First-principles data

- bare TiN(100), surface Ti atom (bonded to 5 N, and to O of the adsorbate; 0.2 Å above the adsorbate-free surface's top heavy atom) beside the adsorbed product of the step H2O → OH* + H* (H2O dissociates at a bond to H), coverage 0.86 per nm²: RPBE ΔSCF on r²SCAN+rVV10 geometries (remark: its lab check passed, but had no case like this; its calibration, in a metal, may not carry over; the product may have lower forms) core-level Ti 2p3/2 binding energy (from the Fermi level, calibrated to one measured line) 455.51 eV